Computed values

Sn2HfSiO6 in R3 / HSE06 / theoretical direct band gap: 4.212 eV
ScN in R3m / PBE0+SOC / theoretical direct band gap: 4.612 eV [experimental value: ScN (rock-salt, Fm-3m): smallest direct gap = 2.1 eV]
SrCu2Te2 in I4/mmm, +1.2% [100] uniaxial strain / HSE06 / theoretical direct band gap: 1.224 eV / E(ε) − E(0): 0.957 meV/atom / σ (uniaxial, tension positive): 1.026 GPa
ordered PbGe0.5Si0.5O4 in C2/m / SCAN+rVV10 / theoretical direct band gap: 0.230 eV
In5Al2P4As3 in R3m / HSE06 / theoretical direct band gap: 1.291 eV
ordered Ge0.125Si0.875 in Pmm2, +3% [001] uniaxial strain / M06-2X / theoretical direct band gap: 3.388 eV
BaGeAs2O8 in C2/m / DD-r2SCANH / theoretical direct band gap: 6.867 eV
B4 MgSe / r2SCAN / theoretical direct band gap: 3.358 eV [experimental value: MgSe (zinc blende, F-43m): band gap = 4.05 eV (300 K)]
HfSnPtS6 in P3m1 / HSE06+D3(BJ) / theoretical direct band gap: 2.124 eV
Ca2CO4 in Pnma, constrained to the Ca2SiO4 lattice / r2SCAN / theoretical direct band gap: 3.848 eV
BaHOCl in P63mc, constrained to the BaHOBr lattice / HISS+SOC / theoretical direct band gap: 6.885 eV
Lu2Se3 in R-3c / B3PW91 / theoretical direct band gap: 3.640 eV
ordered Mg0.4Cd0.6Se0.4Te0.6 in Imm2, 2 GPa / rev-vdW-DF2 / theoretical direct band gap: 1.053 eV
LiScPtSi in F-43m, biaxially strained by -2% in the (001) plane / WC / theoretical direct band gap: 1.604 eV
ordered In0.4Sc0.6N in R3m / HSE06 / theoretical direct band gap: 2.448 eV
ordered AgInSe0.5S1.5 in C2, biaxially strained by +1.5% in the (001) plane / HSE06 / theoretical direct band gap: 1.357 eV / E(ε) − E(0): 2.274 meV/atom / mean in-plane stress σ_∥ (positive = tensile): 0.944 GPa